Calculated properties

crystal, space group, system, functional, computed band gap [eV], experiment
zinc-blende CdS, "F-43m, no. 216", -, GW (G0W0 from PBE), 1.93, band gap 2.41 eV (cubic)
Al3PAs2, "Imm2, no. 44", uniaxial strain ε = +2% along [100], revPBE, 1.49, -
AlGa2BN4, "Pm, no. 6", -, HSE06@PBE, 4.27, -
polar orthorhombic ZrO2, -, (001)-plane biaxial strain: -1%, HSE06@PBE, 5.88, unstrained ZrO2 (phase not stated): band gap 5.8 eV (indirect)